First-principles data

1. the reaction Rh(acac)(cod)* → Rh(acac)* + cod* on Rh(111) precovered with 5.7 NH per nm², 1.57 nm² cell, acac: acetylacetonate, cod: 1,5-cyclooctadiene: rev-vdW-DF2 (remark: this method missed its lab check on clean surfaces' barriers; the clean surface's value is doubtful; only an estimate, as no saddle converged; it binds differently on the clean surface) transition-state destabilization relative to the clean surface, both energies referenced to the gas (positive = less stable) 1.83 eV
2. the reaction HCOOH* + Cl* → HCOO* + HCl* on Ir(111) precovered with 7.8 Cl per nm², 1.03 nm² cell: rev-vdW-DF2 (remark: this method missed its lab check on clean surfaces' barriers; the search may have missed a lower arrangement of the layer; it binds differently on the clean surface) transition-state destabilization relative to the clean surface, both energies referenced to the gas (positive = less stable) 1.66 eV
3. SiH3* → SiH2* + H* on Ru/Si-terminated CsCl-type RuSi(110) with 14.4 Si/nm² preadsorbed, 0.97 nm² cell: r2SCAN+rVV10//rev-vdW-DF2 (remark: the same calculation in rev-vdW-DF2 missed its lab check on clean surfaces' barriers; the barrier may be too high, as the path starts above the reactants' lowest state) transition-state destabilization relative to the clean surface, both energies referenced to the gas (positive = less stable) 1.17 eV
4. reaction Ru(CH2CHCH2)2(cod)* + H* → Ru(CH2CHCH2)(cod)* + CH3CHCH2* on Ru(0001) precovered with 10.1 H per nm², 1.59 nm² cell, cod: 1,5-cyclooctadiene: rev-vdW-DF2 (remark: this method missed its lab check on clean surfaces' barriers; the search may have missed a lower arrangement of the layer; only an estimate, as no saddle converged; the clean surface's cell may differ in width) transition-state destabilization relative to the clean surface, both energies referenced to the gas (positive = less stable) 0.35 eV
5. decomposition of SiH3Cl* to SiH2Cl* + H* over silicon-terminated CoSi2(111) with preadsorbed chlorine (9.9 atoms/nm²), 1.12 nm² cell: optB88-vdW//rev-vdW-DF2 (remark: the same calculation in rev-vdW-DF2 missed its lab check on clean surfaces' barriers; the layer has a lower arrangement that the search missed; the surface itself rearranges; the layer rearranges into a higher form than its reference, and a lower one may exist; may include a further rebuilding of the surface; DFT didn't follow the whole path; the clean surface's value is doubtful) transition-state destabilization relative to the clean surface, both energies referenced to the gas (positive = less stable) 1.06 eV
6. surface reaction Si2Cl6* → SiCl2SiCl3* + Cl* on CoSi (100), Co/Si-terminated, carrying 1.9 Cp per nm² beforehand, 1.56 nm² cell: r2SCAN+rVV10//rev-vdW-DF2 (remark: the same calculation in rev-vdW-DF2 missed its lab check on clean surfaces' barriers; the slab's lower magnetic state isn't used; the clean surface's value is doubtful; the clean surface's cell may differ in width) transition-state destabilization relative to the clean surface, both energies referenced to the gas (positive = less stable) -0.17 eV
7. H loss from SiH2I2* to give SiHI2* and H* on the Si-terminated (112) facet of tetragonal-phase MoSi2 already carrying 14.5 F adatoms per nm², 1.24 nm² cell: RPBE//rev-vdW-DF2 (remark: the layer has a lower arrangement that the search missed; the surface itself rearranges; the layer rearranges into a higher form than its reference, and a lower one may exist; may include a further rebuilding of the surface; the clean surface was searched harder than the layer; it binds differently on the clean surface) transition-state destabilization relative to the clean surface, both energies referenced to the gas (positive = less stable) 1.87 eV
8. reaction Al(C2H5)3* → Al(C2H5)2* + C2H5* on Al-terminated RuAl(100) precovered with 2.5 Me-amd per nm², 1.61 nm² cell, Me-amd: N,N'-dimethylacetamidinate: r2SCAN+rVV10//rev-vdW-DF2 (remark: the same calculation in rev-vdW-DF2 missed its lab check on clean surfaces' barriers; the layer rearranges into a higher form than its reference, and a lower one may exist; the clean surface's cell may differ in width) transition-state destabilization relative to the clean surface, both energies referenced to the gas (positive = less stable) 0.70 eV
9. the reaction Mo(CH2CHCHCH2)(CH2CHCCH2)* → Mo(CH2CHCHCH2)* + CH2CHCCH2* on Mo(110) precovered with 8.0 O per nm², 1.12 nm² cell: r2SCAN+rVV10//rev-vdW-DF2 (remark: the same calculation in rev-vdW-DF2 missed its lab check on clean surfaces' barriers; the layer rearranges into a higher form than its reference, and a lower one may exist; the clean surface was searched harder than the layer; DFT didn't follow the whole path; it binds differently on the clean surface) transition-state destabilization relative to the clean surface, both energies referenced to the gas (positive = less stable) 2.77 eV
10. Al(CH3)3* → Al(CH3)2* + CH3* step on a mixed Al/Ir-terminated IrAl(110) slab carrying 9.8 co-adsorbed F per nm², 1.02 nm² cell: optB88-vdW//rev-vdW-DF2 (remark: the same calculation in rev-vdW-DF2 missed its lab check on clean surfaces' barriers; the layer has a lower arrangement that the search missed; the surface itself rearranges; the layer rearranges into a higher form than its reference, and a lower one may exist; the search may have missed a lower arrangement of the layer; may include a further rebuilding of the surface; the clean surface was searched harder than the layer; an earlier saddle may be higher; the clean surface's value is doubtful; it binds differently on the clean surface) transition-state destabilization relative to the clean surface, both energies referenced to the gas (positive = less stable) -0.50 eV
11. reaction TiCpCl3* → TiCpCl2* + Cl* on Al-terminated γ-TiAl(110) precovered with 5.8 C2H5 per nm², 1.37 nm² cell: rev-vdW-DF2 (remark: this method missed its lab check on clean surfaces' barriers; the surface itself rearranges; the layer rearranges into a higher form than its reference, and a lower one may exist; may include a further rebuilding of the surface; a lower path, on which other bonds change too, may exist; it binds differently on the clean surface; the clean surface's value is doubtful) transition-state destabilization relative to the clean surface, both energies referenced to the gas (positive = less stable) 1.92 eV
12. reaction Sc(Me-amd)Cp2* → Sc(CH3NC(CH3)NCH2)Cp2* + H* on Al/Sc-terminated Al3Sc(111) precovered with 10.3 Sc per nm², 2.03 nm² cell, Me-amd: N,N'-dimethylacetamidinate: RPBE//rev-vdW-DF2 (remark: the clean surface was searched harder than the layer; it binds differently on the clean surface; further bonds break past the saddle) transition-state destabilization relative to the clean surface, both energies referenced to the gas (positive = less stable) -2.53 eV
13. reaction Al(C2H5)3* → Al(C2H5)2* + C2H5* on Al/Ni-terminated NiAl(110) precovered with 3.0 (EtCp) per nm², 1.64 nm² cell: optB88-vdW//rev-vdW-DF2 (remark: the same calculation in rev-vdW-DF2 missed its lab check on clean surfaces' barriers; it binds differently on the clean surface; the clean surface's cell may differ in width) transition-state destabilization relative to the clean surface, both energies referenced to the gas (positive = less stable) 1.03 eV
14. the reaction SiH3Cl* → SiH2Cl* + H* on Ni/Si-terminated NiSi(111) precovered with 8.6 CO per nm², 1.16 nm² cell: RPBE//rev-vdW-DF2 (remark: the surface itself rearranges; the clean surface's value is doubtful; it binds differently on the clean surface) transition-state destabilization relative to the clean surface, both energies referenced to the gas (positive = less stable) 1.31 eV
15. the reaction Al(CH3)3* → Al(CH3)2* + CH3* on Al-terminated Al3Ta(110) precovered with 5.7 I per nm², 1.4 nm² cell: rev-vdW-DF2 (remark: this method missed its lab check on clean surfaces' barriers; only an estimate, as no saddle converged; it binds differently on the clean surface; the clean surface's value is doubtful) transition-state destabilization relative to the clean surface, both energies referenced to the gas (positive = less stable) 0.60 eV
16. reaction SiH3Cl* → SiH2Cl* + H* on Si-terminated PtSi(011) (axes b < a < c) precovered with 4.4 PF3 per nm², 1.58 nm² cell: RPBE//rev-vdW-DF2 (remark: the layer has a lower arrangement that the search missed; counts from the reactant's rearranged layer; the search may have missed a lower arrangement of the layer; the clean surface was searched harder than the layer) transition-state destabilization relative to the clean surface, both energies referenced to the gas (positive = less stable) -0.01 eV
17. the reaction NiCp(NO)* → Ni(cyclo[CCHCHCHCH])(NO)* + H* on Ni-terminated δ-Ni2Si(100) (axes b < a < c) precovered with 15.3 Si per nm², 1.05 nm² cell: RPBE//rev-vdW-DF2 (remark: a lower path, on which other bonds change too, may exist; it binds differently on the clean surface) transition-state destabilization relative to the clean surface, both energies referenced to the gas (positive = less stable) 1.63 eV
18. O loss from WOCl4* to give WCl4* and O* on the Si-terminated (112) facet of tetragonal-phase WSi2 already carrying 6.4 Cl adatoms per nm², 1.24 nm² cell: rev-vdW-DF2 (remark: this method missed its lab check on clean surfaces' barriers; the layer has a lower arrangement that the search missed; the saddle has no imaginary mode on a rigid slab; the surface itself rearranges; the layer rearranges into a higher form than its reference, and a lower one may exist; may include a further rebuilding of the surface; the clean surface was searched harder than the layer; DFT didn't follow the whole path; the saddle is mainly another motion than the bond's breaking; it binds differently on the clean surface) transition-state destabilization relative to the clean surface, both energies referenced to the gas (positive = less stable) 2.22 eV
19. the reaction MoO2Cl2* + Si* → MoO2Cl* + SiCl* on Si-terminated Mo3Si(110) precovered with 8.9 Si per nm², 1.35 nm² cell: RPBE//rev-vdW-DF2 (remark: the surface itself rearranges; the layer rearranges into a higher form than its reference, and a lower one may exist; a lower path, on which other bonds change too, may exist; further bonds break past the saddle) transition-state destabilization relative to the clean surface, both energies referenced to the gas (positive = less stable) 0.40 eV
20. TiBr4(ads) → TiBr3(ads) + Br(ads) on Al-terminated Al3Ti(110), CH3-precovered at 7.1 nm⁻², 1.4 nm² cell: RPBE//rev-vdW-DF2 (remark: the layer has a lower arrangement that the search missed; the search may have missed a lower arrangement of the layer; the layer is metastable; getting through the layer probably has a higher barrier; it binds differently on the clean surface; the clean surface's value is doubtful) transition-state destabilization relative to the clean surface, both energies referenced to the gas (positive = less stable) 4.49 eV
21. the reaction Rh(CH2CHCH2)(CO)2* → Rh(CH2CHCH2)(CO)* + CO* on Si-terminated MnP-type RhSi(011) (axes b < a < c) precovered with 20.2 Rh per nm², 1.58 nm² cell: RPBE//rev-vdW-DF2 (remark: the surface itself rearranges; the clean surface's value is doubtful; it binds differently on the clean surface; the top lies below the separated reactants or products) transition-state destabilization relative to the clean surface, both energies referenced to the gas (positive = less stable) -2.00 eV
22. reaction Ni(CH2CHCH2)(Cp)* → Ni(CH2CHCH2)* + (Cp)* on Si-terminated NiSi2(111) precovered with 5.2 H per nm², 1.15 nm² cell: r2SCAN+rVV10//rev-vdW-DF2 (remark: the same calculation in rev-vdW-DF2 missed its lab check on clean surfaces' barriers; DFT didn't follow the whole path; the clean surface's value is doubtful) transition-state destabilization relative to the clean surface, both energies referenced to the gas (positive = less stable) 0.28 eV
23. dissociation of adsorbed AlH(CH3)2 into adsorbed AlH(CH3) and CH3 on the Al/Rh-terminated RhAl(110) surface bearing 3.0 CH2CHCH2 per nm², 1.01 nm² cell: rev-vdW-DF2 (remark: this method missed its lab check on clean surfaces' barriers; the saddle has no imaginary mode on a rigid slab; the clean surface's value is doubtful) transition-state destabilization relative to the clean surface, both energies referenced to the gas (positive = less stable) 0.77 eV